{"formula": "(100) intermetallic YCu₂Ga₂ surface", "sg": "P4/nmm, tetragonal", "case": "4.0 Å thick film", "xc": "r²SCAN+SOC", "average DOS within approximately ±0.2 eV of the Fermi level [states/eV per atom]": 0.693}
{"formula": "HfSnS₂Te₂", "sg": "P2/m, monoclinic", "case": "two-dimensional crystal, 1-layer", "xc": "LDA", "average DOS within approximately ±0.2 eV of the Fermi level [states/eV per atom]": 0.148}
{"formula": "intermetallic Rh₃Pt₇", "case": "(100)-oriented film, ≈14-Å-thick layer, film plane {110} in the underlying cubic frame", "xc": "HSE", "average DOS within approximately ±0.2 eV of the Fermi level [states/eV per atom]": 0.964}
{"formula": "hafnium cobalt silicide HfCo₆Si₆", "sg": "P6/mmm, hexagonal", "case": "(101̄1) surface, 7.3 Å thick film", "xc": "GGA-PBEsol", "average DOS within approximately ±0.2 eV of the Fermi level [states/eV per atom]": 0.748}
{"formula": "(101) intermetallic Zr₄NiGa surface", "sg": "P4/mcc, tetragonal", "case": "4.1 Å thick film", "xc": "r²SCAN", "average DOS within approximately ±0.2 eV of the Fermi level [states/eV per atom]": 0.954}
{"formula": "(101) L10 VPt surface", "case": "11.0 Å thick film", "xc": "LDA", "average DOS within approximately ±0.2 eV of the Fermi level [states/eV per atom]": 0.971}
{"formula": "intermetallic Y₃Rh₂Sn", "case": "(101)-oriented film, ~10 Å thick, indexed on the ordered crystal's axes, outermost Rh replaced by Pt", "xc": "mBEEF", "average DOS within approximately ±0.2 eV of the Fermi level [states/eV per atom]": 0.653}
{"formula": "barium silver silicide BaAgSi", "sg": "P2₁3, cubic", "case": "(001) surface, 6.8 Å thick film", "xc": "GGA-PBEsol", "remark": "doubtful", "average DOS within approximately ±0.2 eV of the Fermi level [states/eV per atom]": 0.526}
{"formula": "intermetallic Sc₂NiIn", "sg": "P4/mmm, tetragonal", "xc": "MS0", "average DOS within approximately ±0.2 eV of the Fermi level [states/eV per atom]": 0.561, "mean Fermi velocity ⟨vF⟩ [10⁵ m/s]": 4.763}
{"formula": "CaMgAg5", "sg": "I-4m2", "xc": "r²SCAN", "remark": "doubtful", "average DOS within approximately ±0.2 eV of the Fermi level [states/eV per atom]": 0.375}
{"formula": "intermetallic Co₂NiAl₃", "sg": "P4/mmm, tetragonal", "xc": "r²SCAN", "average DOS within approximately ±0.2 eV of the Fermi level [states/eV per atom]": 0.559}
{"formula": "calcium iridium oxide CaIr₂O₆", "sg": "P3̄1m, trigonal", "case": "(112̄0) surface, 7.9 Å thick film", "xc": "GGA-PBEsol", "average DOS within approximately ±0.2 eV of the Fermi level [states/eV per atom]": 0.601, "largest local magnetic moment (spin contribution) [μB]": 0.000}